First-principles data

| Compound | Symmetry | Method | Result |
|---|---|---|---|
| tetragonal Cu2SiTe4 | I-42m | r2SCAN+rVV10 | interband ε2 (3 eV) 3.3; interband ε2 (5 eV) 9.5 |
| ZnCo4Se8 | F-43m | DFT-r2SCAN | interband ε2 (3 eV) 9.1; interband ε2 (5 eV) 5.3 |
| LiNb2O5 | Cmcm | DFT-r2SCAN | interband ε2 (3 eV) 0.01; interband ε2 (5 eV) 1.8 |
| ScMgPdAu | F-43m | DFT-r2SCAN | interband ε2 (3 eV) 6.1; interband ε2 (5 eV) 6.1 |
| tetragonal VWMo6 | P4/mmm | DFT-r2SCAN | interband ε2 (0.5 eV) 40; interband ε2 (0.75 eV) 24; interband ε2 (1 eV) 28; interband ε2 (1.25 eV) 32; interband ε2 (1.5 eV) 34; interband ε2 (2 eV) 28 |
| tetragonal Ir4Pt | I4/m | DFT-r2SCAN | interband ε2 (3 eV) 17; interband ε2 (5 eV) 5.7 |
| cubic ZrPdZnIn | F-43m | DFT-r2SCAN | interband ε2 (3 eV) 13; interband ε2 (5 eV) 16 |
| rhombohedral LaYPS | R3m | DFT-r2SCAN | interband ε2 (0.5 eV) 5.1; interband ε2 (0.75 eV) 2.3; interband ε2 (1 eV) 1.0; interband ε2 (1.25 eV) 0.53; interband ε2 (1.5 eV) 0.35; interband ε2 (2 eV) 0.59 |